We ran MGGAC on the (11-20) facet of SrPtAl2 (R-3m, #166) (t_film = 4.3 Å) and found that its near-Fermi-level density of states (DOS, window half-width ≈ 0.2 eV) is 0.560 states/eV per atom.
When neutral Vac(Y) (site 3 of 3) in MgY5Sc4 (P4/mmm, #123) (simulation box of 40 atoms) is calculated with r²SCAN, the near-Fermi-level density of states (DOS, window half-width ≈ 0.4 eV) is 1.498 states/eV per atom.